## CsMgSb (P4/nmm)
r²SCAN + spin-orbit coupling results
spin splitting of the valence band: 0.00 meV
spin-splitting parameter α of the valence band: 0.00 eV Å
conduction-band spin splitting: 0.00 meV
spin-splitting parameter α of the conduction band: 0.00 eV Å

## ScCu5Ga7 (Imm2, No. 44)
r2SCAN results
ρ × λ (worst axis): 18.1 ×10⁻¹⁶ Ω m²

## MnTi4S8 (C2/m, No. 12)
r2SCAN results
bulk modulus: 55 GPa

## MnCu3Zn6 (P2_1/m, No. 11)
r2SCAN results
density of electronic states at ε_F: 0.27 per eV per atom